Relaxed structures from a DFT study of the aqueous cleavage of the Si-Ge bond of Si(GeH3)(OH)2-GeH3 (a cluster model of SiGe) by HF2⁻; 2 further explicit waters

They can include metastable forms and fragments. Learned potentials proposed many of the starting structures.

The reactants' complex (2 F, 2 Ge, 13 H, 4 O and 1 Si atoms, charge -1, singlet), relaxed in B3LYP-D4 in a continuum of water:
22
pbc="F F F"
O -1.115 0.184 -1.127
Si 0.019 0.963 -0.212
O 0.407 0.059 1.125
Ge -0.948 3.072 0.386
Ge 2.097 1.202 -1.386
F -2.431 -2.61 1.222
F -1.576 -0.887 2.465
O -0.912 -2.503 -1.026
O 1.587 -2.331 0.254
H -1.044 -0.812 -1.18
H -0.352 -0.275 1.689
H -2.227 2.887 1.234
H -1.328 3.89 -0.868
H 0.047 3.918 1.21
H 2.696 -0.175 -1.759
H 1.908 1.999 -2.696
H 3.147 1.952 -0.536
H -2.029 -1.784 1.826
H -0.002 -2.573 -0.657
H -1.495 -2.629 -0.244
H 2.274 -2.059 -0.374
H 1.276 -1.488 0.655

The products' complex (2 F, 2 Ge, 13 H, 4 O and 1 Si atoms, charge -1, singlet), relaxed in B3LYP-D4 in a continuum of water:
22
pbc="F F F"
O 0.712 1.227 -1.507
Si -0.374 2.012 -0.58
O -0.251 1.683 1.001
Ge -2.59 1.699 -1.376
Ge -0.596 -2.278 -0.471
F -0.062 3.608 -0.775
F 1.748 0.578 2.003
O 2.622 -0.17 -0.306
O 1.219 -1.769 3.055
H 0.789 -2.768 -0.007
H 0.571 1.242 1.419
H -3.594 2.514 -0.535
H -2.712 2.16 -2.843
H -2.995 0.215 -1.304
H -1.581 -3.461 -0.454
H -0.49 -1.721 -1.9
H -1.094 -1.181 0.48
H 1.441 0.677 -1.092
H 2.359 0.065 0.63
H 2.44 -1.119 -0.388
H 1.03 -2.336 2.293
H 1.408 -0.878 2.657

An intermediate (2 F, 2 Ge, 13 H, 4 O and 1 Si atoms, charge -1, singlet), relaxed in B3LYP-D4 in a continuum of water:
22
pbc="F F F"
O -1.162 -0.172 0.116
Si 0.236 0.442 -0.83
O 0.741 1.404 0.488
Ge 1.254 -1.723 -1.099
Ge -1.206 1.392 -2.501
F 1.61 1.095 -1.783
F -2.812 1.324 0.989
O -0.461 -1.824 2.233
O 1.19 0.244 2.916
H -0.941 -0.803 0.845
H 1.526 1.931 0.273
H 0.453 -2.929 -0.541
H 1.527 -2.049 -2.591
H 2.643 -1.781 -0.41
H -0.908 0.793 -3.9
H -0.976 2.918 -2.657
H -2.729 1.206 -2.277
H -2.089 0.679 0.605
H 0.178 -1.153 2.581
H 0.091 -2.53 1.864
H 1.018 0.727 2.069
H 0.817 0.808 3.611

An intermediate (2 F, 2 Ge, 13 H, 4 O and 1 Si atoms, charge -1, singlet), relaxed in B3LYP-D4 in a continuum of water:
22
pbc="F F F"
O 0.94 -2.016 -0.222
Si -0.572 -1.713 -0.758
O -1.3 -0.48 0.03
Ge -0.74 -1.332 -3.099
Ge -0.417 0.158 3.108
F 2.658 0.009 -0.29
F -1.352 -3.093 -0.393
O -0.69 2.085 -0.849
O 1.556 1.922 0.588
H 1.607 -1.286 -0.245
H -1.099 -0.333 1.022
H -0.265 -2.572 -3.881
H 0.146 -0.134 -3.49
H -2.195 -1.021 -3.499
H 0.77 1.247 3.087
H -1.192 0.866 4.312
H 0.387 -0.868 4.029
H 1.253 1.696 1.495
H 0.716 2.055 0.059
H -1.051 1.209 -0.583
H 2.17 0.868 0.105
H -1.331 2.735 -0.526
